{"formula": "(Al, P) co-doped monoclinic Hf0.5Zr0.5O2 (P21/c) with 9.38% Al and 9.38% P on the cation sites", "case": "cell and ions relaxed to zero stress, single Hf13Zr13Al3P3O64 SQS cell", "xc": "DFT (LDA)", "remark": "not checked against measurements", "min(a_pc, b_pc, c_pc) [Å]": 5.015, "intermediate pseudo-cubic cell parameter [Å]": 5.095, "longest pseudocubic lattice parameter [Å]": 5.274}
{"formula": "P21/c monoclinic ZrO2 with 12.5% Y and 6.25% Si cation-site substitution and 3.12% compensating O-site vacancies", "case": "cell and ions relaxed to zero stress, single Zr26Y4Si2O62 SQS cell", "xc": "r²SCAN+rVV10", "remark": "not checked against measurements; the monoclinic phase is strongly distorted", "min(a_pc, b_pc, c_pc) [Å]": 5.166, "intermediate pseudo-cubic cell parameter [Å]": 5.191, "longest pseudocubic lattice parameter [Å]": 5.379}
{"formula": "antipolar orthorhombic (Pbca) Hf0.5Zr0.5O2 with C on 6.25% of the cation sites", "case": "stress-free, one quasi-random Hf15Zr15C2O64 cell", "xc": "DFT (PBEsol)", "remark": "not checked against measurements", "min(a_pc, b_pc, c_pc) [Å]": 5.023, "intermediate pseudo-cubic cell parameter [Å]": 5.068, "longest pseudocubic lattice parameter [Å]": 5.222}
{"formula": "antipolar orthorhombic (Pbca) ZrO2 with B on 6.25% of the cation sites and compensating vacancies on 1.56% of the O sites", "case": "stress-free, one quasi-random Zr30B2O63 cell", "xc": "DFT (r2SCAN)", "remark": "not checked against measurements", "min(a_pc, b_pc, c_pc) [Å]": 5.078, "intermediate pseudo-cubic cell parameter [Å]": 5.082, "longest pseudocubic lattice parameter [Å]": 5.252}
{"formula": "HfO2 + 3.12 at.% Sr (cation basis), orthorhombic Pbca, antipolar, with 1.56% of O sites empty to balance the dopant charge", "case": "ε_xx = ε_yy = +3% referred to the polar phase's (111) plane, this phase's own lowest-energy orientation, one SQS realization, Hf31SrO63", "xc": "r²SCAN+rVV10", "remark": "not checked against measurements", "min(a_pc, b_pc, c_pc) [Å]": 5.088, "intermediate pseudo-cubic cell parameter [Å]": 5.126, "longest pseudocubic lattice parameter [Å]": 5.299}
{"formula": "HfO2, o-phase, Pbca, antipolar", "case": "pinned to the (001) surface mesh of the polar phase at 0% biaxial strain, own lowest-energy film orientation", "xc": "r²SCAN+rVV10", "remark": "not checked against measurements", "min(a_pc, b_pc, c_pc) [Å]": 4.996, "intermediate pseudo-cubic cell parameter [Å]": 5.019, "longest pseudocubic lattice parameter [Å]": 5.231}
{"formula": "tetragonal ZrO2 (P42/nmc) whose cation sites are 6.25% La and 3.12% Ge and whose O sites are 1.56% vacant for charge compensation", "case": "cell and ions relaxed to zero stress, single Zr29La2GeO63 SQS cell", "xc": "DFT (r2SCAN)", "remark": "not checked against measurements", "min(a_pc, b_pc, c_pc) [Å]": 5.131, "intermediate pseudo-cubic cell parameter [Å]": 5.139, "longest pseudocubic lattice parameter [Å]": 5.228}
{"formula": "antipolar orthorhombic (Pbca) ZrO2 with Fe on 12.5% of the cation sites and compensating vacancies on 3.12% of the O sites", "case": "stress-free, one quasi-random Zr28Fe4O62 cell", "xc": "DFT (PBEsol)", "remark": "not checked against measurements", "min(a_pc, b_pc, c_pc) [Å]": 5.011, "intermediate pseudo-cubic cell parameter [Å]": 5.060, "longest pseudocubic lattice parameter [Å]": 5.212}
{"formula": "Al-doped orthorhombic Pbcn HfO2 with 18.8% of cation sites doped and charge-compensating O vacancies on 4.69% of O sites", "case": "cell and ions relaxed to zero stress, single Hf26Al6O61 SQS cell", "xc": "DFT (r2SCAN)", "remark": "not checked against measurements", "min(a_pc, b_pc, c_pc) [Å]": 4.843, "intermediate pseudo-cubic cell parameter [Å]": 5.147, "longest pseudocubic lattice parameter [Å]": 5.647}
{"formula": "gadolinium and fluorine co-doped monoclinic Hf0.5Zr0.5O2 (P21/c) with cation-site and anion-site dopant fractions of 3.12% and 1.56% respectively", "case": "cell and ions relaxed to zero stress, single Zr16Hf15GdO63F SQS cell", "xc": "DFT (LDA)", "remark": "not checked against measurements", "min(a_pc, b_pc, c_pc) [Å]": 5.083, "intermediate pseudo-cubic cell parameter [Å]": 5.170, "longest pseudocubic lattice parameter [Å]": 5.239}
{"formula": "O-deficient, Al-doped monoclinic Hf0.5Zr0.5O2 (P21/c), 6.25% of cation sites holding Al and 1.56% of O sites empty for charge neutrality", "case": "ε_xx = ε_yy = +3% referred to the polar phase's (001) plane, this phase's own lowest-energy orientation, one SQS realization, Hf15Zr15Al2O63", "xc": "DFT (PBEsol)", "remark": "not checked against measurements", "min(a_pc, b_pc, c_pc) [Å]": 5.081, "intermediate pseudo-cubic cell parameter [Å]": 5.165, "longest pseudocubic lattice parameter [Å]": 5.387}
{"formula": "HfO2, tetragonal, S.G. P42/nmc, 12.5% of cation sites occupied by Sn", "case": "cell and ions relaxed to zero stress, single Hf28Sn4O64 SQS cell", "xc": "hybrid DFT (HSE06)", "remark": "not checked against measurements; the tetragonal cell is distorted, and is tetragonal only on average", "min(a_pc, b_pc, c_pc) [Å]": 5.071, "intermediate pseudo-cubic cell parameter [Å]": 5.076, "longest pseudocubic lattice parameter [Å]": 5.247}
{"formula": "titanium-doped HfO2, antipolar orthorhombic phase (Pbca), dopant concentration 9.38% of cation sites", "case": "cell and ions relaxed to zero stress, single Hf29Ti3O64 SQS cell", "xc": "r²SCAN+rVV10", "remark": "not checked against measurements", "min(a_pc, b_pc, c_pc) [Å]": 4.962, "intermediate pseudo-cubic cell parameter [Å]": 5.027, "longest pseudocubic lattice parameter [Å]": 5.196}
{"formula": "O-deficient, La-doped monoclinic Hf0.5Zr0.5O2 (P21/c), 6.25% of cation sites holding La and 1.56% of O sites empty for charge neutrality", "case": "ε_xx = ε_yy = +1% referred to the polar phase's (111) plane, this phase's own lowest-energy orientation, one SQS realization, Hf15Zr15La2O63", "xc": "DFT (LDA)", "remark": "not checked against measurements", "min(a_pc, b_pc, c_pc) [Å]": 4.921, "intermediate pseudo-cubic cell parameter [Å]": 5.063, "longest pseudocubic lattice parameter [Å]": 5.279}
{"formula": "tetragonal (P42/nmc) ZrO2 with Sb on 18.8% of the cation sites and compensating vacancies on 4.69% of the O sites", "case": "stress-free, one quasi-random Zr26Sb6O61 cell", "xc": "r²SCAN+rVV10", "remark": "not checked against measurements; the tetragonal cell is distorted, and is tetragonal only on average", "min(a_pc, b_pc, c_pc) [Å]": 5.137, "intermediate pseudo-cubic cell parameter [Å]": 5.145, "longest pseudocubic lattice parameter [Å]": 5.244}
{"formula": "P21/c monoclinic ZrO2 with 12.5% Gd and 6.25% Si cation-site substitution and 3.12% compensating O-site vacancies", "case": "cell and ions relaxed to zero stress, single Zr26Gd4Si2O62 SQS cell", "xc": "DFT (LDA)", "remark": "not checked against measurements", "min(a_pc, b_pc, c_pc) [Å]": 5.146, "intermediate pseudo-cubic cell parameter [Å]": 5.166, "longest pseudocubic lattice parameter [Å]": 5.281}